S-site-doped 2H-MoS$_{2}$ (P63/mmc) with an atomic ratio Ge/(S + Ge) of 2.08% (7.7×10²⁰ cm⁻³), layered crystal in bulk form, neutral dopant superlattice, r2SCAN+rVV10 cell parameters of the undoped host, SOC excluded by r2SCAN on r2SCAN+rVV10 geometries (remark: not checked against measurements; one dopant per cell can't show mixed charge states) => number of free carriers each dopant contributes to the host bands 0.00
F-covered monoclinic HfO$_{2}$($\bar{1}$11), 18.3 F atoms/nm², reaction Hf* + CH3CN(g) → Hf(CH3CN)* at a top Hf atom (originally bonded to 6 F; already out on the surface, 6.3 Å from its lattice site), rebuilt surface geometry, in-plane cell area 1.31 nm² by rev-vdW-DF2//r2SCAN+rVV10 (remark: not checked against measurements; the surface has many rebuilt forms, and lower ones may exist; the surface is metastable, as it has a lower form) => ligand uptake energy (negative = exothermic) -0.96 eV
layered perovskite Sr$_{4}$Ti$_{3}$O$_{10}$ (Ruddlesden-Popper) with 1 La in place of Sr and 1 Sc in place of Ti for every 2 formula units, lowest-energy configuration found, zero stress, SG P1, ideal RP-cell axes a ≤ b by r2SCAN+rVV10 (remark: not checked against measurements; the Ruddlesden-Popper cell can't hold tilts that may lower it) => unit-cell dimension a 3.907 Å, unit-cell dimension b 3.913 Å, lattice parameter c 28.325 Å, formula unit volume V$_{fu}$ 216.49 Å^3, average bond angle at the anions bridging octahedra 170.0 degrees, maximum deviation of the cell angles from 90° 0.2 degrees
diamond cubic Si (space group Fd-3m), Pt on Si's site next to interstitial O, net spin 1 μB at charge +1 and 0 μB at charge 0 by DD-r2SCAN => (+/0) charge transition level above the VBM 0.11 eV, (+/0) charge transition level below the CBM 1.04 eV
alpha-GaN, substitutional Ir impurity at the Ga site ($\mathrm{Ir_{Ga}}$), ground-state structure at each charge state q by r²SCAN (remark: not checked against measurements) => defect relaxation volume in charge state +2 at E$_{F}$ = E$_{VBM}$ 5.6 Å^3, ΔV$_{rel}$ (q = +2, E$_{F}$ = E$_{C}$) 17.0 Å^3, strain derivative of the defect formation energy, dE_f/dε, for biaxial tension in the (001) plane, q = +2, E$_{F}$ at the VBM -178 meV/%, formation energy change per unit tensile strain under [100] uniaxial stress, q = +2, E$_{F}$ at the valence band maximum -60 meV/%
the (103)[010] symmetric tilt grain boundary in C11b MoSi2, pulled along its normal at 0 K with the lateral lattice held, 36-site bicrystal 3.2 Å across at its narrowest with boundaries 12 Å apart, 450 eV cutoff, strain counted from the clean bicrystal's length by r²SCAN => distance between the Mo-Si neighbours that the load stretches most (at the highest stress) 3.04 Å, radius of the largest empty sphere at the stress maximum, to the nearest atomic centre 1.8 Å, greatest lateral slip between neighboring atoms at the critical strain (peak stress) 0.2 Å
m-HfO$_{2}$, Rh at an interstitial site ($\mathrm{Rh_{i}}$), charge +2, spin 1/2, about Ci symmetry, nucleus: Hf with 7 O at 2.04 to 2.24 Å, 7.03 Å from the atom with the most spin, mean of 2 alike by HSE06 => N↑ − N↓ in the atom's Voronoi cell 0.000 electrons
SiH$_{3}$-SiH$_{3}$/OH⁻ etch reaction (silicon cluster model, Si-Si bond breaking, aqueous), no additional explicit waters, 1 M etchant, associative pathway by LC-ωPBE-D3(BJ)/SMD//B3LYP-D4 (remark: this method missed its lab check; no saddle was found, so a constrained structure stands in for it; in ωB97M-V/SMD it lies below a neighboring minimum, so is no barrier from that side; with so few waters the separated reactants lie too high, so the etchant seems too reactive) => ΔG‡ of TS2 (Si–Si scission, 25 °C) measured from the separated reactants 4.8 kJ mol⁻¹